Simulation summary

Compound & Symmetry & Functional & Remark & Excess enthalpy over a mechanical mixture of Amm2 Cs$_{4}$Ag$_{2}$PAs and Amm2 Rb$_{4}$Ag$_{2}$PAs [meV per atom] \\
\hline
Ag2 As1 Cs2 P1 Rb2 & Pm & AM05 & doubtful: it includes the strain energy of another functional's geometry & 2.293 \\
Ag2 As1 Cs1 P1 Rb3 & Pm & Hartree-Fock & doubtful: it includes the strain energy of another functional's geometry & 4.814 \\